Simulation summary

According to QSGW, Mg2Si2P3Bi [C2, monoclinic] has a calculated E_gap of 1.58 eV.
At the HISS level, Hg5Se4Te [R3m] (on the lattice of Cd5Se4Te) shows a calculated E_gap of 0.00 eV.
According to GW (G0W0@r2SCAN), LaTlSTe [R3m] has a calculated E_gap of 2.57 eV.
According to RS-DDH, AlP [P42/mnm, tetragonal] (+1.5% biaxial strain in the (100) plane) has a calculated E_gap of 2.44 eV. In the lab, unstrained AlP (zincblende, F-43m) shows a band gap of 2.43 eV (300 K, indirect).
At the HSE06 hybrid DFT level, Be3ZnS2Se2 [R3m, rhombohedral] (-1.5% biaxial strain in the (0001) plane) shows a calculated E_gap of 2.48 eV.
At the optB88-vdW level, HfSnO4 [C2/c, monoclinic] (+0.75% biaxial strain in the (100) plane) shows a calculated E_gap of 3.15 eV.
At the HSE06 hybrid DFT level, Ba2Rh [Fm-3m] (on the lattice of Sr2Rh) shows a calculated E_gap of 0.00 eV.
At the HSE06 hybrid DFT level, Pb5S2Se3 [I4/mmm, tetragonal] shows a calculated E_gap of 0.78 eV.
At the MS-B86bl level, GaAlNP [P3m1, trigonal] (at 1.5 GPa) shows a calculated E_gap of 0.00 eV.
At the PBE0 level, Ba2ZrPbO6 [Fm-3m, cubic] shows a calculated E_gap of 4.59 eV.
At the mBJ level, Cd3S2Se [R3m, rhombohedral] shows a calculated E_gap of 2.17 eV.
According to RS-DDH, Ga2AlPAs2 [P3m1, trigonal] (+1.5% biaxial strain in the (0001) plane) has a calculated E_gap of 1.53 eV.
According to HSE06 hybrid DFT, Zn4S3Se [R3m, rhombohedral] has a calculated E_gap of 2.73 eV.
According to HSE06 hybrid DFT, Zn2SeTe [P-4m2, tetragonal] (+0.5% uniaxial strain along [001]) has a calculated E_gap of 1.95 eV. In experiments on unstrained ZnSe0.5Te0.5 (alloy, F-43m), the band gap is 2.12 eV.
According to HSE06 hybrid DFT, MgCd2Te3 [P3m1, trigonal] has a calculated E_gap of 1.91 eV.
According to evGW@r2SCAN, K2HfCl2I4 [C2/m, monoclinic] (+1.2% uniaxial strain along [001]) has a calculated E_gap of 5.06 eV.